DFT results

Nb-Fe-Ir compound Nb₄FeIr₃ (I4/mmm) by rev-vdW-DF2 (remark: doubtful: it includes the strain energy of another functional's geometry) → E_f -0.35 eV/atom
Eu-Hg compound EuHg (Pm3̄m) by PBEsol → incompressibility 45 GPa
Rb-K-Zn-Pb compound Rb₃KZn₂Pb₂ (Pm) by WC → average volume per atom 37.7 Å3/atom
Ta4Cr2C3 (P3m1) by HSE06 → C33 519.4 GPa, C44 108.8 GPa, Poisson's ratio νH in the Hill approximation 0.269, longitudinal sound speed in the polycrystalline material 6.023 km/s, aggregate shear-wave velocity VS 3.384 km/s, Debye temperature ΘD from the average sound velocity 485.2 K
Mg2CuO2Cl2 (I4/mmm) by MACE-MPA-0 (machine-learned potential) → E_f -1.54 eV/atom
Sc₂Si₃ (scandium silicide) (Immm) by PET-MAD-S 1.6 (machine-learned potential) → average volume per atom 17.1 Å3/atom
Ag-Sn compound AgSn (Pm3̄m) by PET-MAD-S 1.6 (machine-learned potential) → E_f 0.21 eV/atom
Sr4CaHg (P4/mmm) by PBEsol → N(E) within ~0.2 eV of EF 1.155 states/eV per atom, Hill shear modulus 8.93 GPa, aggregate Young's modulus Y (VRH) 22.81 GPa, C11 33.30 GPa, C12 5.88 GPa, C13 13.73 GPa